{"compound": "copper (111) surface, bare before adsorption, with 9.1 × 10¹⁴ N atoms/cm² adsorbed", "system": "cell area 0.66 nm²", "method": "r²SCAN+rVV10", "remark": "a rebuilt layer, which a real surface needn't reach; from a provisional projection", "bond-averaged N–Cu ICOHP for added N with 5-fold Cu coordination and at least one bonded Cu more than 0.6 Å above it [eV]": -2.88, "average order of the N–Cu bonds as given by ICOBI for introduced nitrogen (coordinated by 5 Cu, at least one exceeding its height by more than 0.6 Å)": 0.39}